The reaction InCH3(g) + NH2* → NH(InH(CH3))* (insertion in a surface bond) at a surface Ga atom on GaN(0001) with co-adsorbed H on surrounding sites (θ_H = 0.75 ML, neighbouring Ga site occupied by H, cell area 1.05 nm²) was studied in r2SCAN+rVV10 (remark: not checked against measurements; the surface rearranged as it relaxed), where its activation energy with respect to the adsorbed reactant equals 3.00 eV, its apparent activation energy (TS relative to the separated reactants) equals 0.24 eV and its activation energy of the reverse reaction equals 1.79 eV. The reaction Hacac → C5H7O2* + H* (by C-H scission; Hacac = acetylacetone (enol)) on bare W(110) surface (supercell area of 1.13 nm²) was studied in RPBE//r2SCAN+rVV10 (remark: r2SCAN+rVV10 missed its lab check on barriers), where its energy barrier with respect to the adsorbed state equals 0.20 eV and its apparent barrier (transition state vs. separated reactants) equals -0.45 eV. Within rev-vdW-DF2//r2SCAN+rVV10, the reaction O-H* + SiH4 → O-SiH3* + H2 (first ligand exchange) on hydroxylated α-Al2O3(0001) with 15.3 bridging OH/nm² (surface supercell of 1.37 nm²) (remark: r2SCAN+rVV10 missed its lab check on barriers) is found to have an activation energy with respect to the adsorbed reactant of 1.48 eV, an apparent activation energy (TS relative to the separated reactants) of 1.22 eV, an activation energy of the reverse reaction starting from the adsorbed products of 0.68 eV and an overall barrier height, largest energy difference between any state and a later, higher one, counting desorption of 1.48 eV. The reaction OH* + iPrOH → OiPr* + H2O (iPrOH = isopropanol) on methyl-functionalized amorphous SiO2 (model of SiOCH) with 2.8 Si-CH3/nm² and 1.4 OH/nm² (supercell area of 1.45 nm²) was studied in HSE06-D3(BJ)//r2SCAN+rVV10 (remark: r2SCAN+rVV10 missed its lab check on barriers; one patch of a glass that a learned potential made; the slab may have a lower form), where its energy barrier with respect to the adsorbed state equals 1.42 eV and its apparent barrier (transition state vs. separated reactants) equals 0.58 eV. Within HSE06-D3(BJ)//r2SCAN+rVV10 with a CCSD(T) cluster correction, the reaction Br* + H* → HBr(g) (recombinative desorption) at two bonded surface atoms (Si-Br and Ge-H) on H-terminated Si(110) except at the reaction site (surface supercell of 1.25 nm²) (remark: r2SCAN+rVV10 missed its lab check on barriers) is found to have a forward reaction barrier, E_a,fwd of 2.50 eV, an activation energy of the reverse reaction starting from the adsorbed products of 0.04 eV and an overall barrier height, largest energy difference between any state and a later, higher one, counting desorption of 2.78 eV. The reaction AsH3(g) + H* → AsH2* + H2(g) (exchange with a surface group; the two bonds swap partners) at a surface Si atom that is rebonded to a step on H-terminated Si(001)-(2×1) with rebonded SB steps (surface supercell of 4.73 nm²) was studied in HSE06-D3(BJ)//r2SCAN+rVV10 (remark: not checked against measurements; a lower path may exist), where its activation energy with respect to the adsorbed reactant equals 2.17 eV, its apparent activation energy (TS relative to the separated reactants) equals 1.80 eV, its activation energy of the reverse reaction starting from the adsorbed products equals 2.37 eV and its overall barrier height, largest energy difference between any state and a later, higher one, counting desorption equals 2.17 eV. The reaction H2 → H* + H* (with one H going to the surface's O) on Ru(0001) with a (2×2) overlayer of 0.25 ML O in hcp hollow sites (supercell area of 1.01 nm²) was studied in rev-vdW-DF2//r2SCAN+rVV10 (remark: r2SCAN+rVV10 missed its lab check on barriers), where its energy barrier with respect to the adsorbed state equals 1.19 eV and its apparent barrier (transition state vs. separated reactants) equals 0.65 eV. Within rev-vdW-DF2//r2SCAN+rVV10, the reaction N-H* + MoO2(acac)2 → N-MoO(OH)(acac)2* (MoO2(acac)2 = bis(acetylacetonato)dioxomolybdenum) on AlN(0001) fully covered by NH2 and NH3 in a 3:1 ratio, one per top Al site (supercell area of 1.00 nm²) (remark: r2SCAN+rVV10 missed its lab check on barriers; a higher saddle may lie on the way; crowded by its periodic images; other bonds change too; the polar slab has an unscreened field) is found to have an energy barrier with respect to the adsorbed state of 1.29 eV and an apparent barrier (transition state vs. separated reactants) of 0.40 eV. Within optB88-vdW//r2SCAN+rVV10, the reaction Mo(C6H6)2 → C12H11Mo* + H* (by C-H scission, on the surface's metal atoms) at a full inhibitor layer of acetic acid (bound by AcOH → C2H3O2* + ½ H2; 5.6 per nm²) on pristine (100) surface of TiN (supercell area of 1.78 nm²) (remark: not checked against measurements; from a constrained structure, not a true saddle) is found to have an energy barrier with respect to the adsorbed state of 4.58 eV. The ligand transfer O* + SOCl2 → O-SOCl* + Cl*, which hands Cl to a top W atom (originally bonded to 5 O) on clean m-WO3(001) (cell area 1.08 nm²) was studied in rev-vdW-DF2//r2SCAN+rVV10 (remark: not checked against measurements), where its reaction barrier with respect to the adsorbed reactant equals 0.72 eV, its energy of the transition state relative to the isolated reactants equals 0.04 eV and its effective barrier, defined as the largest rise from any state to a later state equals 0.72 eV. The reaction Cl* + H* → HCl(g) (recombinative desorption) at the two atoms of one dimer (Si-Cl and Si-H) on otherwise uncovered Si0.25Ge0.75(001)-2×1, commensurate with the silicon lattice at −3.0% strain (surface supercell of 2.36 nm²) was studied in HSE06-D3(BJ)//r2SCAN+rVV10 (remark: r2SCAN+rVV10 missed its lab check on barriers; one random arrangement of the alloy; the saddle may be that of another motion), where its forward reaction barrier, E_a,fwd equals 2.42 eV, its activation energy of the reverse reaction starting from an intermediate equals 1.28 eV and its overall barrier height, largest energy difference between any state and a later, higher one, counting desorption equals 2.78 eV. Within ωB97M-V//r2SCAN+rVV10, the reaction C3H8(g) → CH(CH3)2* + H* (dissociative adsorption; CH(CH3)2 goes to the Si atom and H to the C atom) at two bonded surface atoms (bare Si and bare C) on otherwise H-covered 4H-SiC(11-20) (surface supercell of 1.07 nm²) (remark: r2SCAN+rVV10 missed its lab check on barriers; a lower path may exist) is found to have an activation energy with respect to the adsorbed reactant of 1.51 eV, an apparent activation energy (TS relative to the separated reactants) of 1.01 eV, an activation energy of the reverse reaction of 3.57 eV and an energetic span of the reaction path (largest rise from any state to a later one) of 1.51 eV. Within r2SCAN+rVV10, the reaction O-H* + Sn(NMe2)4 → O-Sn(NMe2)3* + HNMe2 (first ligand exchange) on hydroxylated monoclinic-phase HfO2 (001), bridging OH site density 7.6 per nm² (surface supercell of 1.06 nm²) (remark: this method missed its lab check on barriers; a barrierless path may exist; crowded by its periodic images) is found to have an activation energy with respect to the adsorbed reactant of 0.01 eV, an apparent activation energy (TS relative to the separated reactants) of -2.13 eV and an activation energy of the reverse reaction starting from the adsorbed products of 0.17 eV. The reaction Si2H6(g) → SiH3* + SiH3* (dissociative adsorption) at the two atoms of one dimer (bare Si and bare Si) on Si(001)-(2×1):H with one As atom in the nearest like top-layer position not directly bonded to the reaction site, which is itself not part of the H coverage (As with no H attached, in-plane cell area 2.36 nm2) was studied in rev-vdW-DF2//r2SCAN+rVV10 (remark: r2SCAN+rVV10 missed its lab check on barriers), where its activation energy with respect to the adsorbed reactant equals 0.53 eV, its apparent activation energy (TS relative to the separated reactants) equals 0.08 eV, its activation energy of the reverse reaction equals 2.59 eV and its energetic span of the reaction path (largest rise from any state to a later one) equals 0.53 eV. Within rev-vdW-DF2//r2SCAN+rVV10, the reaction Ru(dmbd)(CO)3 → RuC9H10O3(NH2)* (in which the surface's Si-N bond parts, with what it took from the surface in brackets; Ru(dmbd)(CO)3 = tricarbonyl(2,3-dimethylbutadiene)ruthenium) on amorphous Si3N4 with 4.3 NH2 and 4.3 NH per nm² (1.16 nm² cell) (remark: r2SCAN+rVV10 missed its lab check on barriers; its edge-sharing tetrahedra may be unusually reactive; one patch of a glass that a learned potential made; the slab has a lower form) is found to have an energy barrier with respect to the adsorbed state of 1.67 eV and an apparent barrier (transition state vs. separated reactants) of 1.00 eV. Within r2SCAN+rVV10, the etch step (*Ge)(*GeH)2GeH + HF(g) → (*Ge)(*GeH)GeHF + *GeH2 (HF breaking the Ge-Ge chain bond) on H-Ge(110) surface with each top Ge atom singly terminated (in-plane cell area of 1.36 nm²) (remark: this method missed its lab check on barriers) is found to have a reaction barrier measured from the adsorbed initial state of 1.91 eV, an E(TS) − E(separated reactants) of 1.75 eV and a reverse barrier height of 1.20 eV. Within r2SCAN+rVV10, the etch step CH3F(g) → CH3 (on 1 Al and 2 Ni) + F (on 1 Al) (CH3F breaking its C-F bond) on bare NiAl(110) (0.92 nm² cell) (remark: not checked against measurements) is found to have a reaction barrier with respect to the adsorbed reactant of 0.77 eV, an energy of the transition state relative to the isolated reactants of 0.46 eV, an activation energy of the reverse reaction of 2.19 eV and an effective barrier, defined as the largest rise from any state to a later state of 0.77 eV. The reaction Ga (second layer) + Si (top layer) → Ga (top layer) + Si (second layer) (direct exchange between the top two layers; the two bonded atoms swap places directly, with no adatom or vacancy to help) on clean Si(001)-(2×1) surface (surface supercell of 2.36 nm²) was studied in r2SCAN+rVV10 (remark: not checked against measurements; a bare dimer is flat rather than buckled in some state; its electronic state is in doubt), where its forward reaction barrier, E_a,fwd equals 1.30 eV, its activation energy of the reverse reaction equals 1.87 eV and its energetic span of the reaction path (largest rise from any state to a later one) equals 1.30 eV. Within r2SCAN+rVV10, the reaction Si2H6 → SiH3* + SiH3* (dissociative adsorption) on bare Mo(110) surface (surface supercell of 1.12 nm²) (remark: this method missed its lab check on barriers; no saddle was found; the barrier from the intact adsorbed state is unknown) is found to have a ΔE‡ (from the start of the path) of 0.00 eV. Within HSE06-D3(BJ)//r2SCAN+rVV10, the reaction MoCp2H2 → MoH(C5H5)2* + H* (MoCp2H2 = bis(cyclopentadienyl)dihydridomolybdenum) on native oxide of molybdenum, modeled as amorphous MoO3 with 4.1 OH per nm² (supercell area of 1.46 nm²) (remark: r2SCAN+rVV10 missed its lab check on barriers; one patch of a glass that a learned potential made; the path was followed in a higher electronic state) is found to have an energy barrier with respect to the adsorbed state of 1.62 eV and an apparent barrier (transition state vs. separated reactants) of -0.80 eV. Within HSE06-D3(BJ)//r2SCAN+rVV10, the reaction H* + H* → H2(g) (recombinative desorption) at the two atoms of one dimer (Si-H and Si-H) on H-terminated Si(001)-(2×1) with one P atom in the nearest equivalent surface site not bonded to the reaction site (P with no H attached, in-plane cell area 2.36 nm2) (remark: r2SCAN+rVV10 missed its lab check on barriers) is found to have a forward reaction barrier, E_a,fwd of 2.64 eV and an activation energy of the reverse reaction starting from the adsorbed products of 0.54 eV. The reaction BCl3 → BCl2* + Cl* (dissociative adsorption) on bare Ir(111) surface (surface supercell of 1.02 nm²) was studied in RPBE//r2SCAN+rVV10 (remark: r2SCAN+rVV10 missed its lab check on barriers), where its activation energy with respect to the adsorbed reactant equals 0.09 eV, its apparent activation energy (TS relative to the separated reactants) equals 0.30 eV, its activation energy of the reverse reaction equals 0.32 eV and its energetic span of the reaction path (largest rise from any state to a later one) equals 0.30 eV.